{"formula": "ZnAu₃Y₄", "sg": "P4/mmm", "case": "neutral Au_{Zn} defect, 32-atom supercell, elemental reference states", "xc": "DFT (PBEsol)", "E_f [eV]": -0.90}
{"formula": "ZnRh₃W₂", "sg": "P4/mmm", "case": "neutral V_{Zn} defect, 24-atom supercell, elemental reference states", "xc": "r2SCAN+SOC", "remark": "doubtful: it includes the strain energy of another functional's geometry", "E_f [eV]": 2.43}
{"formula": "ordered Hf₀.₅Ti₀.₅Se₂", "sg": "Imma", "case": "neutral Seᵢ defect, 24-atom supercell, elemental reference states", "xc": "SevenNet-l3i5 (machine-learned potential)", "E_f [eV]": 1.37}
{"formula": "Ga₃RhY₃Si₂", "sg": "P31m", "case": "neutral Yᵢ defect, 27-atom supercell, elemental reference states", "xc": "DFT (PBEsol)", "E_f [eV]": 5.42}
{"formula": "Zr₃HfS₄Se₄", "sg": "P3m1", "case": "neutral V_{S} defect (next to 1 Hf and 2 Zr), 36-atom supercell, elemental reference states", "xc": "PET-OMat-S (machine-learned potential)", "remark": "doubtful: it includes the strain energy of another functional's geometry", "E_f [eV]": 2.70}
{"formula": "Bi₂Se₃", "sg": "R-3c", "case": "neutral Seᵢ defect, 30-atom supercell, Se-rich conditions", "xc": "MS0", "remark": "doubtful: it includes the strain energy of another functional's geometry", "E_f [eV]": 0.78}
{"formula": "UPS", "sg": "P4/nmm", "case": "neutral V_{S} defect, 24-atom supercell, elemental reference states", "xc": "DFT (PBEsol)", "E_f [eV]": 4.43}
{"formula": "SnNbS₂Se₂", "sg": "P-3m1", "case": "neutral V_{Se} defect, 24-atom supercell, elemental reference states", "xc": "rVV10", "E_f [eV]": 2.07}
{"formula": "ZnCd₄SeTe₄", "sg": "Cm", "case": "neutral V_{Te} defect (site 2 of 4), 30-atom supercell, elemental reference states", "xc": "DFT (PBEsol)", "E_f [eV]": 2.49}
{"formula": "Zn₄AgPt₅", "sg": "P4/mmm", "case": "neutral Ag_{Pt} defect (site 3 of 3), 40-atom supercell, elemental reference states", "xc": "DFT (PBEsol)", "E_f [eV]": 0.24}
{"formula": "Ta4MoSi3C8", "sg": "P3m1", "case": "neutral C vacancy (site 4 of 8), 48-atom cell, from the pure elements", "xc": "hybrid DFT (HSE06)", "remark": "doubtful: it includes the strain energy of another functional's geometry", "E_f [eV]": 0.92}
{"formula": "Sn₅Cd₄GeO₁₆", "sg": "P-1", "case": "neutral V_{O} defect (site 7 of 8), 26-atom supercell, elemental reference states", "xc": "SevenNet-l3i5 (machine-learned potential)", "E_f [eV]": 4.04}
{"formula": "Ga₂Zn₂YSr", "sg": "P-3m1", "case": "neutral Ga_{Y} defect, 24-atom supercell, elemental reference states", "xc": "OFR2", "remark": "doubtful: it includes the strain energy of another functional's geometry", "E_f [eV]": 2.68}
{"formula": "ZnPt₉Sc₂", "sg": "P4/mmm", "case": "neutral V_{Sc} defect, 24-atom supercell, elemental reference states", "xc": "DFT (PBEsol)", "E_f [eV]": 5.68}
{"formula": "Cu₃Pt", "sg": "Pm-3m", "case": "neutral V_{Pt} defect, 32-atom supercell, Cu-rich conditions", "xc": "MACE-MPA-0 (machine-learned potential)", "E_f [eV]": 1.24}
{"formula": "ordered PbS₀.₅Se₀.₅", "sg": "Pm", "case": "neutral V_{Pb} defect (site 1 of 6), 24-atom supercell, elemental reference states", "xc": "PET-OMat-S (machine-learned potential)", "E_f [eV]": 2.09}
{"formula": "ZnHg₂CdS₄", "sg": "R3m", "case": "neutral V_{S} defect (next to 1 Hg and 3 Zn), 32-atom supercell, elemental reference states", "xc": "DFT (PBEsol)", "E_f [eV]": 2.13}
{"formula": "NbZr₄C₅", "sg": "R-3m", "case": "neutral V_{Zr} defect (site 1 of 2), 30-atom supercell, elemental reference states", "xc": "r2SCAN+D3(BJ)", "E_f [eV]": 8.64}
{"formula": "AlZr₄C₂Sb", "sg": "P-6m2", "case": "neutral V_{Sb} defect, 32-atom supercell, elemental reference states", "xc": "DFT-LDA", "remark": "doubtful: it includes the strain energy of another functional's geometry", "E_f [eV]": 2.31}
{"formula": "Ga₂V₂Nb", "sg": "C2/m", "case": "neutral Vac_{Ga} defect, 30-atom supercell, elemental reference states", "xc": "hybrid DFT (HSE06)", "remark": "doubtful: it includes the strain energy of another functional's geometry", "E_f [eV]": 3.33}
{"formula": "MoTiW₂Se₈", "sg": "Pmm2", "case": "neutral V_{Se} defect (next to 2 Ti and 1 W), 24-atom supercell, elemental reference states", "xc": "rVV10", "E_f [eV]": 1.85}
{"formula": "Bi₂Au₃KRb₂", "sg": "R-3m", "case": "neutral Auᵢ defect, 32-atom supercell, elemental reference states", "xc": "vdW-DF2", "remark": "doubtful: it includes the strain energy of another functional's geometry", "E_f [eV]": 1.03}
{"formula": "ZnAg₂SiTe₄", "sg": "I-42m", "case": "neutral V_{Ag} defect, 32-atom supercell, elemental reference states", "xc": "r2SCAN+D3(BJ)", "E_f [eV]": 0.24}
{"formula": "AuHf₃N", "sg": "Pm-3m", "case": "neutral Au_{Hf} defect, 40-atom supercell, elemental reference states", "xc": "DFT-LDA", "remark": "doubtful: it includes the strain energy of another functional's geometry", "E_f [eV]": 2.82}
{"formula": "RuPtO4", "sg": "I41md", "case": "neutral Pt vacancy, 24-atom cell, from the pure elements", "xc": "DFT (r2SCAN)", "E_f [eV]": 3.27}
{"formula": "ordered Sc₀.₈₇₅Ga₀.₁₂₅N", "sg": "C2/m", "case": "neutral V_{Sc} defect (site 2 of 4), 32-atom supercell, elemental reference states", "xc": "DFT (PBEsol)", "remark": "doubtful", "E_f [eV]": 9.59}
{"formula": "Cd8S2Se5Te", "sg": "Cm", "case": "neutral Te-on-Se antisite (site 5 of 5), 32-atom cell, from the pure elements", "xc": "r2SCAN+D4", "remark": "doubtful: it includes the strain energy of another functional's geometry", "E_f [eV]": 0.49}
{"formula": "CoRhSrSi₂", "sg": "I-4m2", "case": "neutral Rh_{Co} defect, 25-atom supercell, elemental reference states", "xc": "r2SCAN+rVV10", "E_f [eV]": -1.36}
{"formula": "TaNbRu5Co", "sg": "P4/mmm", "case": "neutral Nb-on-Ta antisite, 32-atom cell, from the pure elements", "xc": "DFT (PBEsol)", "E_f [eV]": 0.23}
{"formula": "TiZrMg₂N₄", "sg": "P2/m", "case": "neutral V_{Zr} defect, 48-atom supercell, elemental reference states", "xc": "hybrid DFT (HSE06)", "remark": "doubtful: it includes the strain energy of another functional's geometry", "E_f [eV]": 12.33}
{"formula": "Zn₃LaN₃", "sg": "P6₃/mmc", "case": "neutral V_{Zn} defect (3-fold site), 42-atom supercell, elemental reference states", "xc": "DFT (r2SCAN)", "E_f [eV]": 3.59}
{"formula": "CaMg5Se6", "sg": "C2/m", "case": "neutral Ca-on-Mg antisite (site 2 of 3), 36-atom cell, from the pure elements", "xc": "DFT-LDA", "remark": "doubtful: it includes the strain energy of another functional's geometry", "E_f [eV]": -1.75}